r²SCAN on r²SCAN+rVV10 geometries predicts that a surface N atom (bonded to 3 H and Hf; 1.0 Å above the adsorbate-free surface's top heavy atom) beside reacted H2O (split into OH (on Hf) and H (on N)) on aminated monoclinic HfO2(001), with 3.8 bridging NH2 and 3.8 bridging OH per nm² (coverage 0.95 per nm²) (remark: the surface is metastable, as it has a lower form; other products may be lower) has a Bader charge on N in the ground state of -1.28 e and a final-state Bader charge of N, including the core-hole charge of -1.28 e. r²SCAN on r²SCAN+rVV10 geometries predicts that a surface N atom (bonded to 2 Si, and to Ti of the adsorbate; 0.2 Å below the adsorbate-free surface's top heavy atom) beside intact adsorbed Ti(OiPr)4 on pristine (0001) facet of β-phase Si$_{3}$N$_{4}$ (coverage 0.67 per nm²) (remark: the surface is metastable, as it has a lower form) has a Bader charge on N in the ground state of -2.07 e and a final-state Bader charge of N, including the core-hole charge of -1.61 e. r²SCAN on r²SCAN+rVV10 geometries predicts that a surface N atom (bonded to 5 Ti, and to Ti of the adsorbate; 0.1 Å above the adsorbate-free surface's top heavy atom) beside intact adsorbed TiBr4 on pristine TiN (100) facet (coverage 0.86 per nm²) has a Bader charge on N in the ground state of -1.86 e and a final-state Bader charge of N, including the core-hole charge of -1.56 e. r²SCAN on r²SCAN+rVV10 geometries predicts that a surface N atom (bonded to 2 H and Al, and to Ga of the adsorbate; donating 2 H bonds to N; 0.1 Å above the adsorbate-free surface's top heavy atom) beside intact adsorbed GaMe3 on (10$\bar{1}$0)-oriented AlN whose outermost Al atoms each carry one NH$_{2}$ and whose outermost N atoms each carry one H (coverage 1.08 per nm²) has a Bader charge on N in the ground state of -1.58 e and a final-state Bader charge of N, including the core-hole charge of -1.42 e.